Computed values

We ran r²SCAN on tetragonal LaRhIrAs2 (P4/nmm) and found that its plasma frequency is 3.24 eV, its rms Fermi velocity is 3.66 ×10⁵ m/s, its resistivity times mean free path is 18.8 ×10⁻¹⁶ Ω m², its lowest plasma frequency is 1.90 eV, its highest plasma frequency is 3.74 eV and its resistivity times mean free path along best axis is 14.3 ×10⁻¹⁶ Ω m².
When tetragonal Ti2CuAl (P4/mmm) is calculated with r²SCAN, the plasma frequency is 3.34 eV, the rms Fermi velocity is 3.51 ×10⁵ m/s, the resistivity times mean free path is 16.8 ×10⁻¹⁶ Ω m², the lowest plasma frequency is 2.96 eV, the highest plasma frequency is 3.51 eV and the resistivity times mean free path along best axis is 15.5 ×10⁻¹⁶ Ω m².
When LaPd5Ge2 (Immm) is calculated with r²SCAN, the plasma frequency is 3.34 eV, the rms Fermi velocity is 4.56 ×10⁵ m/s, the resistivity times mean free path is 21.3 ×10⁻¹⁶ Ω m², the lowest plasma frequency is 3.00 eV, the highest plasma frequency is 3.60 eV and the resistivity times mean free path along best axis is 19.2 ×10⁻¹⁶ Ω m².
We ran r²SCAN on Sr2Au3Al4Ge (P-4m2) and found that its plasma frequency is 4.77 eV, its rms Fermi velocity is 6.66 ×10⁵ m/s, its resistivity times mean free path is 15.0 ×10⁻¹⁶ Ω m², its lowest plasma frequency is 2.91 eV, its highest plasma frequency is 5.46 eV and its resistivity times mean free path along best axis is 11.6 ×10⁻¹⁶ Ω m².